{"compound": "wurtzite GaN", "space_group": "P63mc", "system": "Pt on Ga's site, charge -1, 2 unpaired electrons", "method": "HSE06", "remark": "its small supercell probably lowers the symmetry", "Pt self-force constant along the softest principal axis [eV/Å²]": 8.4, "Pt self-force constant in the principal direction of intermediate stiffness [eV/Å²]": 8.6, "on-site force constant of Pt along the stiffest direction [eV/Å²]": 12.2}